DFT results

- amorphous HfO2 with 6.7 OH per nm², surface Hf atom (bonded to 7 O; 2.6 Å below the adsorbate-free surface's top heavy atom) beside intact adsorbed Hf(NMe2)4, coverage 0.84 per nm²: r²SCAN+rVV10 (remark: one small patch, and a learned potential made the glass; at best metastable, as a reacted form is lower; a bond of the surface opens) d_min(Hf–O) 1.99 Å, maximum Hf–O bond length 2.53 Å